InWN₃ (Pbca); r2SCAN; mean atomic volume 14.0 Å³/atom
Ag₃B₂ (P4/mbm); r2SCAN; net magnetization 0.00 Bohr magnetons per atom
BaMn₃S₄ (P2/c); HSE06; net magnetization 0.00 Bohr magnetons per atom
Ga₂TiS₅ (Pnma); r2SCAN+rVV10; calculated density 3.44 g/cm^3; energy relative to the most stable decomposition products 46 meV/atom; cohesive energy per atom 4.33 eV per atom